DFT results

When B7NAs6 (I-4m2, #119) is calculated with HSE06, the enthalpy of formation is 0.02 eV per atom.

We ran LDA on SrCaAuSb (F-43m, #216) and found that its enthalpy of formation is -0.94 eV per atom.

We ran vdW-DF3-opt2 on ScHfIr2 (I4/mmm, #139) and found that its enthalpy of formation is -1.01 eV per atom.

We ran vdW-DF-cx on AcAgOS (P4/nmm, #129) and found that its enthalpy of formation is -2.14 eV per atom.

We ran GGA-PBEsol on MgFePt2 (P4/mmm, #123) and found that its enthalpy of formation is -0.48 eV per atom.

When KLiBe2Sb2 (P-3m1, #164) is calculated with GGA-PBEsol, the enthalpy of formation is -0.24 eV per atom.

We ran mBEEF on Sr3Sc2Cu2O5Te2 (I4/mmm) (remark: doubtful: it includes the strain energy of another functional's geometry) and found that its enthalpy of formation is -2.53 eV per atom.

When Ga3B2Bi5 (I-4m2, #119) is calculated with r²SCAN+SOC, the enthalpy of formation is 0.44 eV per atom.

We ran PET-OMat-S (machine-learned potential) on HfTiPt2W2 (Imm2, #44) and found that its enthalpy of formation is -0.35 eV per atom.

We ran RPA@r²SCAN on CaAlGeH (P3m1, #156) and found that its enthalpy of formation is -0.51 eV per atom.

When IrRh5Co4 (Cmmm, #65) is calculated with GGA-PBEsol (remark: not the ground state), the enthalpy of formation is 0.06 eV per atom.

We ran optB88-vdW on Ga3AlN4 (Pmm2, #25) (remark: doubtful: it includes the strain energy of another functional's geometry) and found that its enthalpy of formation is -0.84 eV per atom.

We ran r²SCAN+SOC on La3YLu2Se3S3 (Cm, #8) and found that its enthalpy of formation is -2.21 eV per atom.

We ran r²SCAN on HfPdCu (I4mm) and found that its enthalpy of formation is -0.55 eV per atom.

We ran r²SCAN+rVV10 on HfPt3S8 (P-3m1, #164) (remark: doubtful: it includes the strain energy of another functional's geometry) and found that its enthalpy of formation is -0.86 eV per atom.

When In2Ga2AsSb3 (Pmm2) is calculated with SevenNet-0 (machine-learned potential), the enthalpy of formation is -0.15 eV per atom.